an O vacancy near the interface of amorphous SiO2 on amorphous InGaZnO4 (model 2), 6.6 Å into the amorphous InGaZnO4 from interface 1 by r²SCAN (remark: one site in one model; the glass itself may hold the carrier; a nearby site is lower; a lower state of another sort isn't counted; a lower structure may be missing; the same calculation in HSE06 missed its lab check) -> (+2/0) charge transition level above the a-InGaZnO₄ VBM 1.39 eV
an O vacancy near the interface of amorphous Al2O3 on amorphous InGaZnO4, 6.6 Å into the amorphous InGaZnO4 from interface 2 by HSE06 (remark: one site in one model; a metastable level; the glass itself may hold the carrier; includes a wider rearrangement of the stack; this method missed its lab check) -> (+1/0) charge transition level above the a-InGaZnO₄ VBM 2.25 eV